Simulation summary

Formula, Symmetry, Case, measured, Theory, Result
(10-12) hexagonal CaHgSn surface, P63mc, -, -, r²SCAN, surface energy 0.68 J/m2
MnSiTe3, R-3, elements: metals, -, r²SCAN, energy of the cheapest swap of two unlike atoms 1.58 eV
orthorhombic TlHfO(AsO4), Pna21, (210) facet, -, r²SCAN, surface energy 0.97 J/m2
monoclinic bismuth tetroxide, C2/c, -, "optical gap = 2.0 eV (monoclinic, powder, UV-Vis diffuse reflectance)", HSE, theoretical least direct gap 2.42 eV
monoclinic SrTi3O7, P21/m, -, -, "derived from the study of a defect (r2SCAN, against HSE06's band edges), and from the study of self-trapping (r2SCAN, with the carrier's self-interaction removed)", cost of replacing a hole by a proton -1.68 eV
orthorhombic ordered In0.5Al0.5As, Pna21, -, -, HSE, theoretical band gap 1.60 eV
monoclinic BaPr2Lu2O7, P21, -, -, "r2SCAN, without spin-orbit coupling, over all directions", mean electron mass 3.39 m_e
monoclinic NaB4N4H, P21/c, -, -, r²SCAN, energy of formation -1.07 eV/atom